First-principles data

Within r²SCAN-D4/SMD//B3LYP-D4, H3PO4-assisted hydrolysis of the Si–F bond in Si(OSiH3)3–F (a cluster model of fluorinated SiO2) in aqueous solution (3 additional explicit water molecules, 1 M etchant, associative mechanism) (remark: this method missed its lab check) is found to have a G(INT2, adduct) − G(separated reactants) at 25 °C of 44.9 kJ mol⁻¹.

Within HSE06, the (V_O–Si_Hf) defect complex in m-hafnium oxide (O site type: 3 × Hf at mean 2.08 Å, spin polarization 0 μB at q = +2 and 1 μB at q = +1) (remark: one charge is never the lowest (negative U); from an extrapolated curve; such barriers missed their lab check, and real ones can be far lower) is found to have a height of the crossing point above the initial-state minimum in the configuration coordinate diagram, electron capture at q = +2 of 0.01 eV.